Relaxed structures from a DFT study of these cases:
- an O vacancy with added 2 F near the interface of amorphous HfO2 on amorphous SiO2
- an O vacancy near the interface of amorphous HfO2 on amorphous SiO2

They can include metastable forms and reference structures, such as a clean host or a free molecule. Learned potentials proposed many of the starting structures, and made any amorphous part.

A periodic cell (F2Hf40O149Si35), relaxed in r2SCAN:
226
Lattice="11 0 0 0 11 0 0 0 24.3671" pbc="T T T"
O 3.888 5.793 0.094
Hf 8.066 7.428 0.104
Si 8.145 2.396 0.264
O 7.124 3.688 0.27
Hf 3.367 10.749 0.309
O 1.175 3.298 0.566
O 0.964 8.572 0.568
O 7.195 1.21 0.909
Hf 4.431 7.539 0.953
Hf 10.664 4.727 1.096
O 9.443 2.84 1.151
O 6.321 8.183 1.244
Hf 10.892 10.199 1.237
O 8.787 5.797 1.281
O 1.577 0.265 1.399
O 9.11 8.691 1.399
Hf 7.426 10.117 1.516
O 4.025 0.877 1.912
O 3.586 9.303 1.854
O 9.287 0.191 2.007
Hf 2.33 2.215 2.098
O 0.585 6.034 2.298
O 4.328 3.302 2.417
O 3.458 6.765 2.532
Hf 5.77 1.916 2.672
Hf 7.875 4.923 2.941
O 5.93 10.796 2.876
O 7.512 2.917 2.964
O 0.251 9.11 3.01
O 0.414 1.895 3.127
Hf 9.396 1.93 3.15
O 2.004 3.963 3.15
O 9.856 4.21 3.215
Hf 1.675 7.638 3.28
O 5.948 5.451 3.369
O 7.725 9.257 3.353
Hf 3.862 4.961 3.543
Hf 9.431 8.269 3.529
Hf 3.733 10.5 3.52
O 2.663 1.152 3.991
O 8.279 6.625 4.013
Hf 0.411 5.042 4.307
O 8.313 0.593 4.385
O 2.778 8.852 4.46
O 5.509 1.68 4.621
O 10.935 7.096 4.559
O 2.21 6.076 4.665
Hf 6.721 10.2 4.832
Hf 1.143 1.931 5.109
O 10.008 2.33 5.233
O 4.727 10.248 5.196
O 3.974 3.924 5.296
O 7.56 4.414 5.254
Hf 6.585 6.297 5.313
O 6.181 8.267 5.306
O 9.328 8.936 5.471
O 4.567 6.337 5.56
O 0.337 0.139 5.729
O 1.344 3.865 5.678
O 10.158 5.246 6.027
Hf 9.258 0.361 6.15
Hf 4.184 8.412 6.106
Hf 4.519 2.215 6.279
Hf 8.926 3.657 6.447
Hf 9.888 7.227 6.482
Hf 2.839 5.209 6.556
O 2.523 1.662 6.656
O 7.368 10.641 6.706
O 7.894 6.64 6.931
O 8.418 1.84 7.194
O 0.596 8.034 7.208
O 2.89 9.823 7.189
Hf 0.935 10.04 7.271
O 4.969 0.597 7.476
O 3.233 7.04 7.491
O 5.998 2.884 7.558
O 9.893 10.338 7.819
O 3.468 3.736 7.929
O 1.273 5.486 7.921
O 5.129 8.778 7.859
O 0.088 2.964 7.961
Hf 6.828 0.961 8.229
O 8.813 4.282 8.362
O 5.646 5.719 8.357
Hf 1.889 2.254 8.523
O 1.067 0.386 8.768
Hf 7.684 5.997 8.9
O 9.731 6.615 8.871
Hf 1.737 7.312 8.915
Hf 4.044 10.422 8.88
Hf 10.792 4.592 9.078
Hf 5.175 3.882 9.193
Hf 4.82 7.42 9.288
O 3.472 1.388 9.476
O 3.127 8.694 9.543
O 6.095 10.46 9.553
O 8.464 1.042 9.69
O 6.889 7.624 9.729
O 0.411 8.863 9.666
Hf 10.176 10.738 9.786
O 3.326 6.181 10.037
O 6.009 2.147 10.074
O 6.956 4.511 10.162
O 1.38 3.525 10.256
O 0.781 6.085 10.375
Hf 7.989 2.798 10.659
Hf 10.249 7.554 10.733
O 9.029 9.264 10.675
O 9.813 3.687 10.804
O 4.003 3.783 10.932
Hf 7.012 9.351 10.942
O 10.856 0.922 11.159
O 5.043 8.389 11.201
O 3.9 10.691 11.26
Hf 4.176 1.757 11.399
Hf 2.474 5.088 11.458
O 8.705 6.516 11.603
Hf 0.246 2.67 11.867
Si 4.09 9.341 12.123
O 7.188 10.803 12.248
O 2.366 2.044 12.33
O 0.268 7.48 12.39
O 7.881 2.309 12.529
O 2.741 8.703 12.755
O 5.386 1.633 12.918
O 7.056 8.064 12.852
O 0.889 4.416 12.988
Si 6.908 1.13 13.119
O 3.344 5.844 13.089
Si 8.181 6.875 13.076
O 5.033 9.63 13.444
Si 1.837 1.483 13.799
O 0.307 1.942 13.754
O 2.027 10.908 13.833
O 7.563 5.662 13.941
Si 10.886 7.508 13.937
O 9.275 7.609 14.017
Si 6.045 8.553 14.092
Si 2.075 9.341 14.1
O 9.609 4.187 14.426
Si 4.202 5.958 14.443
Si 0.201 4.62 14.485
O 5.265 7.202 14.452
O 0.605 8.826 14.491
O 7.176 0.847 14.686
O 4.953 4.528 14.661
O 0.359 6.21 14.76
O 2.776 2.145 14.908
Si 8.274 4.797 15.131
O 7.007 9.238 15.194
O 2.984 9.076 15.415
O 7.163 3.782 15.764
O 0.782 3.928 15.823
Si 7.265 10.732 15.834
O 3.406 6.205 15.858
Si 5.547 3.859 16.017
O 8.799 5.739 16.342
Si 3.36 1.867 16.386
O 4.879 2.425 16.371
O 8.684 10.978 16.594
O 3.325 0.297 16.718
O 10.928 1.559 16.754
Si 2.624 9.861 16.781
F 1.062 10.063 16.855
O 6.045 10.841 16.896
Si 0.77 2.926 17.092
O 5.1 4.795 17.282
Si 4.197 6.151 17.277
O 2.336 2.609 17.41
Si 9.692 0.835 17.54
O 5.297 7.332 17.475
Si 8.866 6.015 17.927
O 3.045 8.974 18.029
O 8.955 2.068 18.317
O 7.747 7.074 18.34
O 0.082 3.576 18.424
O 10.261 6.692 18.373
O 3.156 6.374 18.505
Si 5.878 10.63 18.472
O 8.659 4.633 18.739
Si 6.295 7.583 18.724
O 10.25 10.836 18.682
O 6.313 9.169 18.965
F 4.448 10.988 19.015
Si 9.595 3.36 19.06
Si 2.76 7.834 19.134
O 6.868 0.637 19.198
O 1.237 7.836 19.572
Si 10.723 7.361 19.769
O 5.843 6.874 20.113
O 9.883 8.699 20.155
Si 10.044 10.307 20.185
O 3.659 8.251 20.416
Si 7.298 0.63 20.735
O 9.619 3.154 20.684
O 8.767 10.996 20.884
O 10.56 6.273 20.975
O 7.213 2.186 21.124
O 0.296 10.778 21.099
Si 4.783 7.413 21.225
O 6.316 10.767 21.666
Si 8.416 3.034 21.764
O 3.999 6.171 21.881
O 7.825 4.47 22.219
O 5.566 8.352 22.305
O 1.05 7.599 22.521
Si 0.595 0.238 22.61
O 1.057 1.803 22.627
Si 10.701 6.634 22.561
O 2.617 4.049 22.806
O 5.235 4.125 22.895
Si 6.168 9.749 22.898
Si 3.897 5.042 23.039
O 9.394 7.428 23.047
O 8.766 2.217 23.137
O 1.905 10.244 23.053
Si 6.684 4.64 23.373
Si 1.75 8.599 23.543
Si 1.963 2.777 23.566
O 10.886 5.409 23.616
O 10.517 10.842 23.717
O 6.637 6.167 23.836
O 7.522 9.454 23.769
O 3.325 8.465 23.859
O 5.195 10.446 23.989
O 3.074 1.824 24.262

A periodic cell (F2Hf40O149Si35, charge +4), relaxed in r2SCAN:
226
Lattice="11 0 0 0 11 0 0 0 24.3671" pbc="T T T"
Hf 8.051 7.377 0.12
O 6.991 3.497 0.245
Hf 3.35 10.673 0.206
Si 8.147 2.342 0.29
O 1.25 3.309 0.543
O 0.985 8.497 0.593
Hf 4.379 7.482 0.797
O 7.411 1.098 1.101
Hf 10.64 4.653 1.095
O 9.384 2.918 1.201
Hf 10.864 10.186 1.209
O 6.245 8.108 1.252
O 1.63 0.216 1.36
O 9.001 8.874 1.373
Hf 7.103 9.983 1.448
O 8.801 5.931 1.504
O 4.051 0.876 1.82
O 3.549 9.256 1.784
Hf 2.39 2.093 1.92
O 0.681 5.825 2.321
O 9.801 0.358 2.385
O 3.494 6.683 2.411
O 4.131 3.367 2.563
Hf 5.682 1.955 2.758
O 0.436 2.119 2.924
O 0.237 9.026 2.932
O 5.786 10.797 2.938
O 7.37 3.073 3.003
Hf 1.651 7.567 3.117
Hf 9.2 2.026 3.213
Hf 7.928 5.064 3.188
O 9.786 4.204 3.343
O 7.593 9.268 3.313
O 1.26 3.29 3.355
Hf 9.363 8.361 3.449
Hf 3.673 10.43 3.454
O 6.024 5.591 3.607
Hf 4.09 5.149 3.671
O 2.554 1.052 3.885
O 8.364 6.735 4.341
O 8.1 0.684 4.382
Hf 0.313 5.069 4.402
O 2.782 8.716 4.381
O 2.222 5.908 4.508
O 10.939 7.121 4.451
O 5.422 1.721 4.664
Hf 6.619 10.173 4.856
Hf 1.202 1.911 5.126
O 10.045 2.287 5.181
O 4.617 10.24 5.203
O 3.879 3.873 5.277
O 9.325 9.145 5.331
O 6.115 8.229 5.405
O 7.646 4.474 5.46
O 4.501 6.288 5.551
O 0.328 0.144 5.744
Hf 6.58 6.276 5.715
O 1.312 3.89 5.768
Hf 9.219 0.319 6.06
O 10.178 5.321 6.097
Hf 4.1 8.405 6.08
Hf 9.843 7.334 6.273
Hf 4.497 2.254 6.361
Hf 9.065 3.614 6.592
Hf 2.815 5.173 6.565
O 2.488 1.653 6.658
O 7.3 10.657 6.707
O 8.037 6.869 7.071
O 0.514 8.039 7.119
O 8.41 1.816 7.161
O 2.785 9.767 7.321
Hf 0.827 10.064 7.346
O 3.192 7.043 7.422
O 4.931 0.593 7.528
O 5.968 2.913 7.602
O 9.781 10.35 7.796
O 0.033 3.079 7.911
O 3.476 3.709 7.907
O 5.076 8.791 7.861
O 1.31 5.483 7.975
O 5.863 5.791 8.056
Hf 6.809 1.022 8.268
Hf 1.851 2.29 8.538
O 8.803 4.27 8.473
O 0.873 0.531 8.749
Hf 1.701 7.379 8.776
Hf 4.047 10.345 8.943
Hf 7.813 6.075 8.97
O 9.848 6.549 9.089
Hf 5.136 4.048 9.25
Hf 10.829 4.652 9.188
Hf 4.915 7.378 9.295
O 3.376 1.294 9.45
O 0.459 8.962 9.517
O 3.188 8.506 9.611
O 6.117 10.48 9.578
O 8.453 1.192 9.685
O 6.943 7.667 9.736
Hf 10.065 10.89 9.781
O 3.787 5.816 9.895
O 5.987 2.235 10.047
O 1.379 3.526 10.242
O 6.877 4.678 10.21
O 1.045 6.221 10.42
O 9.074 9.316 10.646
Hf 7.956 2.963 10.653
Hf 10.381 7.692 10.785
O 9.845 3.729 10.861
O 3.992 3.66 10.974
Hf 7.056 9.361 10.993
O 10.848 0.908 11.225
O 5.114 8.346 11.207
O 3.889 10.598 11.213
Hf 4.182 1.687 11.388
Hf 2.594 5.081 11.438
O 8.877 6.618 11.663
Hf 0.269 2.665 11.901
Si 4.166 9.294 12.142
O 7.317 10.909 12.168
O 2.388 1.972 12.345
O 0.366 7.733 12.444
O 7.834 2.441 12.5
O 5.395 1.577 12.891
O 7.196 8.139 12.868
O 2.908 8.642 12.907
O 1.031 4.361 12.969
O 3.438 5.921 12.987
Si 6.953 1.192 13.085
Si 8.328 6.96 13.137
O 5.193 9.7 13.361
O 1.905 10.822 13.712
Si 1.865 1.405 13.815
O 0.347 1.949 13.795
O 7.69 5.734 13.962
Si 0.002 7.547 13.998
O 9.398 7.702 14.099
Si 6.148 8.612 14.09
Si 2.216 9.339 14.211
O 9.668 4.124 14.258
Si 0.251 4.568 14.437
Si 4.265 6.04 14.371
O 5.35 7.263 14.386
O 7.279 0.888 14.626
O 4.97 4.594 14.588
O 0.415 6.15 14.646
O 0.86 8.669 14.739
O 2.811 1.947 14.973
Si 8.371 4.736 15.064
O 7.079 9.29 15.205
O 3.209 9.379 15.492
O 7.183 3.803 15.676
O 3.429 6.355 15.744
O 0.776 3.928 15.813
Si 7.347 10.799 15.803
Si 5.58 3.98 15.968
O 9.052 5.499 16.315
O 4.878 2.586 16.394
Si 3.403 1.942 16.483
O 8.76 0.013 16.559
F 1.136 10.445 16.578
O 10.931 1.624 16.797
O 6.12 10.985 16.838
Si 2.636 10.053 16.864
O 3.435 0.436 17.058
Si 0.763 2.987 17.129
O 5.191 5.03 17.161
Si 4.201 6.327 17.183
O 2.344 2.739 17.419
O 5.177 7.612 17.463
Si 9.749 0.808 17.564
Si 8.848 5.858 17.874
O 7.569 6.786 18
O 2.603 9.007 18.044
O 8.994 1.964 18.439
O 3.129 6.427 18.393
O 10.133 6.659 18.418
Si 6.029 10.552 18.376
O 0.063 3.607 18.465
Si 6.382 7.667 18.558
O 10.292 10.73 18.647
O 6.875 9.203 18.66
O 8.614 4.532 18.766
F 4.59 10.276 18.933
Si 9.598 3.307 19.122
Si 2.637 7.81 19.114
O 6.59 0.74 19.265
O 1.179 7.606 19.698
Si 10.63 7.27 19.817
O 5.919 7.114 20.013
Si 9.959 10.248 20.15
O 9.84 8.639 20.194
O 3.588 8.248 20.358
Si 7.186 0.634 20.74
O 9.63 3.125 20.75
O 8.625 10.921 20.75
O 10.423 6.185 21.024
Si 4.768 7.439 21.102
O 0.154 10.774 21.116
O 7.204 2.164 21.215
O 4.067 6.098 21.663
O 6.237 10.761 21.723
Si 8.43 2.998 21.822
O 7.842 4.432 22.309
O 5.464 8.31 22.317
O 1.024 7.49 22.546
Si 0.482 0.242 22.604
O 0.976 1.794 22.625
Si 10.661 6.549 22.58
O 2.588 4.011 22.669
O 5.199 4.101 22.856
Si 3.865 5.025 22.854
Si 6.146 9.675 22.886
O 1.782 10.219 23.05
O 9.409 7.386 23.134
O 8.806 2.165 23.189
Si 6.64 4.554 23.401
Si 1.95 2.772 23.476
Si 1.686 8.559 23.515
O 10.809 5.317 23.642
O 7.496 9.32 23.722
O 10.425 10.871 23.748
O 3.288 8.538 23.773
O 6.625 6.064 23.965
O 3.056 1.779 24.167
O 3.766 5.838 24.244
O 5.311 10.344 24.156

A periodic cell (F2Hf40O149Si35, charge +2), relaxed in r2SCAN:
226
Lattice="11 0 0 0 11 0 0 0 24.3671" pbc="T T T"
Hf 8.066 7.373 0.127
O 7.014 3.48 0.206
Hf 3.356 10.675 0.218
Si 8.171 2.328 0.272
O 1.26 3.311 0.543
O 0.984 8.511 0.564
Hf 4.373 7.489 0.826
O 7.441 1.074 1.06
Hf 10.634 4.654 1.114
O 9.393 2.91 1.191
O 6.247 8.097 1.238
Hf 10.863 10.185 1.203
O 1.632 0.218 1.344
O 9.008 8.88 1.361
O 8.802 5.938 1.523
Hf 7.11 9.987 1.45
O 4.053 0.875 1.829
O 3.561 9.262 1.787
Hf 2.392 2.091 1.932
O 0.69 5.816 2.32
O 9.805 0.357 2.369
O 3.49 6.684 2.427
O 4.122 3.365 2.576
Hf 5.673 1.956 2.796
O 0.433 2.109 2.91
O 0.242 9.016 2.913
O 5.798 10.802 2.936
O 7.37 3.067 2.989
Hf 9.201 2.014 3.216
Hf 7.927 5.062 3.236
Hf 1.651 7.559 3.153
O 9.793 4.199 3.329
O 7.594 9.253 3.298
O 1.257 3.278 3.351
Hf 9.367 8.354 3.445
Hf 3.674 10.428 3.472
O 6.021 5.584 3.619
Hf 4.087 5.147 3.707
O 2.552 1.048 3.885
O 8.1 0.686 4.367
Hf 0.316 5.055 4.417
O 8.379 6.739 4.352
O 10.944 7.119 4.446
O 2.77 8.732 4.383
O 2.216 5.918 4.52
O 5.401 1.725 4.682
Hf 6.629 10.15 4.863
Hf 1.202 1.923 5.133
O 10.047 2.294 5.175
O 4.632 10.222 5.196
O 3.884 3.875 5.292
O 9.326 9.146 5.309
O 6.126 8.206 5.402
O 7.666 4.479 5.451
O 4.494 6.286 5.566
O 0.322 0.146 5.722
O 1.307 3.89 5.758
Hf 6.567 6.264 5.767
Hf 9.207 0.319 6.061
O 10.174 5.331 6.096
Hf 4.106 8.403 6.116
Hf 9.835 7.337 6.269
Hf 4.487 2.253 6.405
Hf 9.083 3.606 6.618
Hf 2.79 5.159 6.587
O 2.468 1.655 6.67
O 7.297 10.655 6.687
O 8.398 1.819 7.147
O 8.042 6.883 7.086
O 0.501 8.034 7.116
O 2.781 9.761 7.311
Hf 0.82 10.064 7.323
O 3.153 7.04 7.409
O 4.913 0.588 7.525
O 5.97 2.924 7.604
O 9.778 10.342 7.774
O 10.999 3.073 7.94
O 3.466 3.7 7.916
O 5.085 8.769 7.856
O 1.293 5.478 7.995
O 5.873 5.797 8.032
Hf 6.786 1.002 8.247
O 8.784 4.273 8.479
Hf 1.822 2.27 8.563
O 0.865 0.511 8.724
Hf 1.69 7.388 8.787
Hf 4.04 10.357 8.936
Hf 7.807 6.08 8.985
O 9.834 6.539 9.123
Hf 10.818 4.643 9.205
Hf 5.128 4.039 9.259
Hf 4.906 7.389 9.304
O 3.34 1.291 9.477
O 0.441 8.96 9.517
O 3.182 8.504 9.614
O 6.098 10.479 9.578
O 8.433 1.175 9.667
O 6.936 7.657 9.763
Hf 10.058 10.872 9.757
O 3.791 5.808 9.885
O 5.97 2.236 10.048
O 1.367 3.53 10.249
O 6.866 4.678 10.211
O 1.048 6.243 10.441
Hf 7.942 2.944 10.638
O 9.058 9.308 10.639
Hf 10.384 7.702 10.807
O 9.824 3.725 10.87
O 3.976 3.659 10.983
Hf 7.044 9.381 10.997
O 10.838 0.921 11.174
O 5.108 8.345 11.219
O 3.873 10.592 11.223
Hf 4.148 1.681 11.396
Hf 2.572 5.079 11.439
O 8.902 6.619 11.713
Hf 0.246 2.652 11.918
Si 4.158 9.296 12.15
O 7.334 10.905 12.179
O 2.366 1.959 12.366
O 7.818 2.443 12.491
O 0.348 7.81 12.472
O 5.385 1.569 12.882
O 1.026 4.384 12.932
O 7.2 8.145 12.878
O 2.918 8.637 12.934
O 3.434 5.93 12.979
Si 6.943 1.187 13.075
Si 8.342 6.985 13.175
O 5.198 9.71 13.357
O 1.818 10.793 13.684
Si 1.812 1.376 13.824
O 0.32 1.965 13.796
O 7.693 5.77 14.008
Si 0.006 7.566 14.023
O 9.399 7.741 14.142
Si 6.145 8.623 14.086
O 9.655 4.119 14.244
Si 2.212 9.346 14.226
Si 0.242 4.563 14.402
Si 4.258 6.054 14.359
O 5.343 7.275 14.387
O 7.263 0.904 14.627
O 4.965 4.608 14.577
O 0.382 6.142 14.627
O 0.903 8.624 14.807
O 2.781 1.867 14.992
Si 8.376 4.732 15.068
O 7.069 9.298 15.211
O 3.232 9.449 15.483
O 7.173 3.806 15.671
O 3.422 6.364 15.734
O 0.79 3.932 15.776
Si 7.34 10.811 15.794
Si 5.569 3.983 15.952
O 9.071 5.455 16.338
O 4.857 2.592 16.37
Si 3.387 1.935 16.49
O 8.754 0.019 16.554
F 1.156 10.477 16.587
O 10.92 1.638 16.781
O 6.12 10.991 16.843
Si 2.659 10.08 16.866
O 3.447 0.456 17.132
Si 0.763 3 17.094
O 5.18 5.031 17.15
Si 4.194 6.331 17.171
O 2.335 2.757 17.414
O 5.169 7.615 17.458
Si 9.75 0.817 17.552
Si 8.845 5.844 17.883
O 7.557 6.765 17.977
O 2.608 9.006 18.027
O 8.991 1.966 18.432
O 0.052 3.627 18.428
O 3.122 6.421 18.383
O 10.119 6.661 18.43
Si 6.039 10.538 18.372
Si 6.382 7.658 18.54
O 6.895 9.19 18.642
O 10.296 10.735 18.633
O 8.607 4.535 18.8
F 4.614 10.237 18.952
Si 9.603 3.307 19.107
Si 2.636 7.81 19.094
O 6.592 0.725 19.268
O 1.18 7.609 19.684
Si 10.633 7.274 19.818
O 5.924 7.111 20.002
Si 9.977 10.256 20.137
O 9.856 8.648 20.203
O 3.584 8.24 20.344
Si 7.204 0.632 20.736
O 9.67 3.108 20.735
O 8.641 10.92 20.744
O 10.432 6.192 21.031
Si 4.77 7.444 21.087
O 0.172 10.795 21.099
O 7.234 2.167 21.195
O 4.075 6.106 21.665
O 6.257 10.778 21.735
Si 8.469 2.989 21.804
O 7.878 4.424 22.279
O 5.468 8.328 22.289
O 1.047 7.485 22.536
Si 0.506 0.247 22.592
O 1.005 1.8 22.62
Si 10.676 6.554 22.587
O 2.614 4.017 22.68
O 5.229 4.107 22.826
Si 3.895 5.03 22.856
Si 6.152 9.678 22.885
O 1.809 10.223 23.024
O 9.431 7.402 23.142
O 8.84 2.157 23.171
Si 6.675 4.545 23.371
Si 1.969 2.777 23.486
Si 1.701 8.566 23.5
O 10.815 5.324 23.652
O 7.498 9.311 23.717
O 10.449 10.87 23.729
O 3.299 8.535 23.776
O 6.674 6.055 23.925
O 3.075 1.784 24.169
O 5.314 10.346 24.151
O 3.814 5.835 24.251

A periodic cell (F2Hf40O149Si35), relaxed in r2SCAN:
226
Lattice="11 0 0 0 11 0 0 0 24.3671" pbc="T T T"
O 3.89 5.796 0.096
Hf 8.069 7.431 0.106
Si 8.148 2.399 0.265
O 7.126 3.69 0.271
Hf 3.369 10.752 0.311
O 1.178 3.301 0.568
O 0.966 8.575 0.569
O 7.198 1.212 0.91
Hf 4.433 7.541 0.955
Hf 10.666 4.73 1.097
O 9.445 2.842 1.153
O 6.323 8.186 1.245
Hf 10.894 10.201 1.238
O 8.789 5.8 1.283
O 1.579 0.268 1.4
O 9.112 8.694 1.4
Hf 7.428 10.12 1.517
O 4.027 0.88 1.913
O 3.588 9.306 1.855
O 9.289 0.193 2.009
Hf 2.333 2.218 2.1
O 0.588 6.036 2.299
O 4.331 3.304 2.419
O 3.46 6.768 2.534
Hf 5.772 1.919 2.674
Hf 7.878 4.926 2.943
O 5.932 10.799 2.877
O 7.514 2.919 2.966
O 0.254 9.113 3.012
O 0.417 1.898 3.128
Hf 9.398 1.933 3.152
O 2.006 3.966 3.151
O 9.859 4.213 3.216
Hf 1.677 7.641 3.282
O 5.95 5.453 3.371
O 7.727 9.259 3.354
Hf 3.865 4.964 3.545
Hf 9.434 8.272 3.531
Hf 3.735 10.502 3.521
O 2.665 1.154 3.993
O 8.282 6.628 4.014
Hf 0.413 5.044 4.309
O 8.315 0.595 4.386
O 2.78 8.855 4.461
O 5.511 1.682 4.623
O 10.937 7.098 4.56
O 2.212 6.079 4.666
Hf 6.723 10.202 4.834
Hf 1.145 1.932 5.111
O 10.01 2.332 5.234
O 4.729 10.251 5.198
O 3.977 3.927 5.297
O 7.563 4.417 5.255
Hf 6.587 6.3 5.315
O 6.183 8.269 5.308
O 9.331 8.939 5.472
O 4.57 6.34 5.561
O 0.339 0.141 5.731
O 1.346 3.867 5.679
O 10.161 5.248 6.028
Hf 4.186 8.414 6.108
Hf 9.26 0.363 6.151
Hf 4.521 2.217 6.282
Hf 8.929 3.659 6.449
Hf 9.89 7.23 6.484
Hf 2.841 5.211 6.558
O 2.525 1.664 6.658
O 7.37 10.643 6.707
O 7.897 6.642 6.933
O 8.42 1.842 7.196
O 0.599 8.035 7.209
O 2.892 9.826 7.191
Hf 0.936 10.042 7.274
O 4.971 0.6 7.478
O 3.235 7.042 7.492
O 6 2.887 7.56
O 9.894 10.339 7.821
O 3.47 3.738 7.93
O 1.276 5.488 7.923
O 5.131 8.78 7.86
O 0.09 2.967 7.962
Hf 6.83 0.963 8.23
O 8.815 4.284 8.364
O 5.649 5.722 8.357
Hf 1.891 2.257 8.525
O 1.068 0.389 8.769
Hf 7.686 6 8.902
O 9.734 6.617 8.872
Hf 1.74 7.314 8.916
Hf 4.046 10.424 8.882
Hf 10.795 4.595 9.08
Hf 5.177 3.885 9.194
Hf 4.823 7.423 9.289
O 3.474 1.39 9.478
O 3.13 8.696 9.545
O 6.098 10.462 9.554
O 8.466 1.045 9.691
O 6.891 7.627 9.73
O 0.414 8.866 9.665
Hf 10.178 10.741 9.787
O 3.329 6.182 10.038
O 6.011 2.15 10.075
O 6.958 4.514 10.164
O 1.382 3.527 10.257
O 0.784 6.088 10.377
Hf 7.991 2.802 10.66
Hf 10.252 7.557 10.734
O 9.032 9.267 10.676
O 9.816 3.689 10.806
O 4.005 3.785 10.933
Hf 7.015 9.354 10.943
O 10.858 0.925 11.162
O 5.046 8.392 11.202
O 3.903 10.693 11.261
Hf 4.179 1.759 11.4
Hf 2.476 5.09 11.459
O 8.708 6.519 11.604
Hf 0.248 2.672 11.869
Si 4.094 9.344 12.125
O 7.191 10.806 12.249
O 2.369 2.046 12.331
O 0.272 7.484 12.39
O 7.883 2.312 12.531
O 2.744 8.706 12.756
O 5.388 1.636 12.919
O 7.06 8.067 12.853
O 0.892 4.419 12.989
Si 6.911 1.133 13.12
O 3.348 5.847 13.09
Si 8.184 6.878 13.077
O 5.036 9.633 13.445
Si 1.84 1.486 13.8
O 0.311 1.945 13.756
O 2.031 10.911 13.834
O 7.566 5.665 13.942
Si 10.889 7.511 13.938
O 9.278 7.612 14.018
Si 6.048 8.556 14.093
Si 2.079 9.344 14.101
O 9.613 4.19 14.428
Si 4.206 5.96 14.444
Si 0.204 4.624 14.486
O 5.269 7.204 14.453
O 0.609 8.829 14.492
O 7.178 0.85 14.687
O 4.956 4.531 14.662
O 0.362 6.214 14.761
O 2.78 2.149 14.909
Si 8.277 4.8 15.132
O 7.01 9.241 15.195
O 2.988 9.079 15.416
O 7.166 3.785 15.765
O 0.785 3.931 15.825
Si 7.268 10.735 15.835
O 3.409 6.208 15.859
Si 5.55 3.862 16.017
O 8.801 5.742 16.343
Si 3.363 1.87 16.387
O 4.883 2.428 16.372
O 8.687 10.981 16.595
O 3.328 0.3 16.719
O 10.931 1.563 16.756
Si 2.627 9.864 16.782
F 1.066 10.066 16.856
O 6.048 10.844 16.897
Si 0.773 2.929 17.093
O 5.103 4.798 17.283
Si 4.2 6.155 17.278
O 2.339 2.612 17.412
Si 9.695 0.838 17.541
O 5.3 7.335 17.476
Si 8.868 6.018 17.927
O 3.048 8.977 18.031
O 8.958 2.071 18.318
O 7.75 7.077 18.342
O 0.085 3.579 18.426
O 10.264 6.695 18.374
O 3.159 6.377 18.506
Si 5.881 10.633 18.473
O 8.662 4.636 18.74
Si 6.298 7.586 18.725
O 10.253 10.839 18.683
O 6.316 9.172 18.966
F 4.45 10.991 19.016
Si 9.598 3.363 19.061
Si 2.763 7.837 19.135
O 6.87 0.641 19.199
O 1.24 7.838 19.573
Si 10.726 7.364 19.77
O 5.845 6.878 20.114
O 9.886 8.702 20.157
Si 10.046 10.31 20.186
O 3.662 8.254 20.417
Si 7.301 0.632 20.736
O 9.621 3.157 20.686
O 8.769 10.998 20.885
O 10.563 6.276 20.976
O 7.216 2.188 21.125
O 0.299 10.781 21.101
Si 4.786 7.416 21.226
O 6.319 10.77 21.668
Si 8.419 3.037 21.765
O 4.002 6.174 21.882
O 7.827 4.473 22.22
O 5.568 8.355 22.307
O 1.052 7.602 22.523
Si 0.597 0.241 22.611
O 1.059 1.806 22.628
Si 10.704 6.637 22.562
O 2.62 4.051 22.808
O 5.238 4.128 22.896
Si 6.17 9.752 22.899
Si 3.9 5.045 23.04
O 9.396 7.431 23.048
O 8.769 2.22 23.138
O 1.907 10.247 23.054
Si 6.687 4.643 23.374
Si 1.752 8.602 23.544
Si 1.966 2.78 23.567
O 10.888 5.412 23.617
O 10.52 10.845 23.718
O 6.639 6.17 23.838
O 7.524 9.457 23.77
O 3.327 8.468 23.861
O 5.197 10.449 23.99
O 3.076 1.827 24.263
